DFT results

- ordered Ge₁.₅Si₁.₅N₄ (P6̄): DSH calculated maximum bandgap in the neighbourhood of the Fermi energy 5.645 eV, calculated ε(lowest unoccupied) − ε(highest occupied) 5.645 eV
- LiF₂H (R3̄m), neutral F vacancy (V_F), 32-atom cell, from the pure elements: r²SCAN E_f 6.56 eV
- CaYAuSn(110) slab (F4̄3m), 7.8 Å film: HSE06 (remark: doubtful) average DOS within approximately ±0.2 eV of the Fermi level 0.167 states/eV per atom
- ordered ZnSi₀.₂₅Ge₀.₇₅O₃ (P1̄): r²SCAN me* 0.27 m₀